Computed values

With SG4, we obtain for KAgZn2F6 (P4/mmm) (remark: doubtful) a direction-averaged hole mass mh (harmonic mean) of 1.228 mₑ. Calculations on Ag5FCl4 (I4/mmm) with WC yield a direction-averaged hole mass mh (harmonic mean) of 1.941 mₑ. Calculations on C6H14O5 (C2) (P = 3 GPa) with r²SCAN+rVV10 yield a direction-averaged hole mass mh (harmonic mean) of 1.954 mₑ. Calculations on Cu2CdTiSe2Te2 (Fmm2) with r²SCAN yield a direction-averaged hole mass mh (harmonic mean) of 0.626 mₑ. Calculations on CH3N3O2Se (P-1) with rVV10 (remark: doubtful) yield a direction-averaged hole mass mh (harmonic mean) of 3.712 mₑ. Calculations on SnZnSeTe (P6_3mc) with GLLB-SC yield a direction-averaged hole mass mh (harmonic mean) of 0.249 mₑ. With r²SCAN, we obtain for YScTl2S4 (P2/m) a direction-averaged hole mass mh (harmonic mean) of 0.345 mₑ, a modulus of rigidity (Hill average) of 30.40 GPa, an aggregate Young's modulus Y (VRH) of 76.51 GPa, a polycrystalline Poisson's ratio ν (Hill average) of 0.258 and an aggregate compressional wave velocity VP of 4.074 km/s. Calculations on CaLi2SiTe4 (I-42m) with GGA-PBEsol yield a direction-averaged hole mass mh (harmonic mean) of 0.372 mₑ, a modulus of rigidity (Hill average) of 9.99 GPa, an aggregate Young's modulus Y (VRH) of 26.85 GPa, a stiffness matrix element C11 of 48.68 GPa and a stiffness matrix element C12 of 15.46 GPa. With r²SCAN+rVV10, we obtain for H2Mn2O3 (P-3m1) (remark: not the ground state; doubtful) a direction-averaged hole mass mh (harmonic mean) of 1.470 mₑ. Calculations on Cd2Hg3S4Se (Imm2) with r²SCAN yield a direction-averaged hole mass mh (harmonic mean) of 0.123 mₑ. Calculations on ZrTiPd2Si2 (R3m) with r²SCAN+rVV10 yield a direction-averaged hole mass mh (harmonic mean) of 0.695 mₑ. With GGA-PBEsol, we obtain for SrLi2SiTe4 (I222) a direction-averaged hole mass mh (harmonic mean) of 0.416 mₑ, a modulus of rigidity (Hill average) of 14.11 GPa, an aggregate Young's modulus Y (VRH) of 36.44 GPa, a polycrystalline Poisson's ratio ν (Hill average) of 0.291 and an aggregate compressional wave velocity VP of 3.232 km/s. With GGA-PBEsol, we obtain for Y6WO12 (R-3) (-1% uniaxial deformation along [0001]) (remark: doubtful) a direction-averaged hole mass mh (harmonic mean) of 2.107 mₑ. Calculations on Hf3PtS8 (P-3m1) with vdW-DF2 yield a direction-averaged hole mass mh (harmonic mean) of 1.275 mₑ. With HISS, we obtain for copper metavanadate (P-1) (-1% uniaxial deformation along [001]) (remark: doubtful) a direction-averaged hole mass mh (harmonic mean) of 2.735 mₑ. Calculations on 4H-germanium carbide (-1.5% uniaxial deformation along [0001]) with GGA-PBEsol yield a direction-averaged hole mass mh (harmonic mean) of 0.414 mₑ, an E(ε) − E(0) of 3.978 meV/atom and a tension-positive uniaxial stress of -6.950 GPa.